{"compound": "reconstructed β-Si₃N₄(0001) surface, free of adsorbates", "system": "one impact of a neutral 25 eV He atom, perpendicular impact on a slab at 0 K, lateral offsets of 1.78 Å from N lying 0.8 Å below the uppermost host atom and 0.46 Å from Si lying 1.9 Å below it, depth negative above that atom", "method": "r2SCAN molecular dynamics", "remark": "the pseudopotentials make the closest collision's repulsion too low; one trajectory, not a mean", "kinetic energy of the slab (at 0.4 fs) [eV]": 0.00, "kinetic energy of the slab (at 2.2 fs) [eV]": 0.00, "kinetic energy of the slab (at 4.1 fs) [eV]": 0.00, "kinetic energy of the slab (at 6 fs) [eV]": 0.02, "kinetic energy of the slab (at 8.4 fs) [eV]": 0.62, "kinetic energy of the slab (at 8.9 fs) [eV]": 1.15}
{"compound": "Si(100)-(2×1):Cl with one Cl per dimer Si atom", "system": "one impact of a neutral 75 eV Ar atom, impinging along the normal 0.1 Å from the top atom (Cl), path 0.10 Å from Cl raised 1.9 Å above the top and 0.67 Å from Si at the top, 0 K substrate, depth positive below the host's top atom, negative above", "method": "r2SCAN molecular dynamics", "remark": "one trajectory, not a mean", "kinetic energy of the slab (at 0.7 fs) [eV]": 0.00, "kinetic energy of the slab (at 4.1 fs) [eV]": 0.00, "kinetic energy of the slab (at 7.5 fs) [eV]": 0.00, "kinetic energy of the slab (at 11 fs) [eV]": 0.23, "kinetic energy of the slab (at 15 fs) [eV]": 8.99, "kinetic energy of the slab (at 16 fs) [eV]": 18.87}
{"compound": "monolayer of WS2", "system": "one impact of a neutral 5 eV H atom, incident along the normal, on a line that passes 0.49 Å from S at the top and 1.42 Å from W 1.6 Å below the top, slab at 0 K, depths below the host's highest atom, negative above it", "method": "r2SCAN molecular dynamics", "remark": "one trajectory, not a mean", "kinetic energy of the slab (at 0.3 fs) [eV]": 0.00, "kinetic energy of the slab (at 2.3 fs) [eV]": 0.00, "kinetic energy of the slab (at 4.3 fs) [eV]": 0.00, "kinetic energy of the slab (at 6.4 fs) [eV]": 0.00, "kinetic energy of the slab (at 7.8 fs) [eV]": 0.10, "kinetic energy of the slab (at 9.2 fs) [eV]": 0.30}
{"compound": "monolayer of WSe2", "system": "one impact of a neutral 25 eV Xe atom, incident along the normal, on a line that passes 0.51 Å from Se at the top and 1.48 Å from W 1.7 Å below the top, slab at 0 K, depths below the host's highest atom, negative above it", "method": "r2SCAN molecular dynamics", "remark": "one trajectory, not a mean", "kinetic energy of the slab (at 75.3 fs) [eV]": 8.49, "kinetic energy of the slab (at 119.7 fs) [eV]": 11.16, "kinetic energy of the slab (at 161.7 fs) [eV]": 7.86, "kinetic energy of the slab (at 203.7 fs) [eV]": 7.72, "kinetic energy of the slab (at 239.7 fs) [eV]": 6.14, "kinetic energy of the slab (at 281.7 fs) [eV]": 7.17}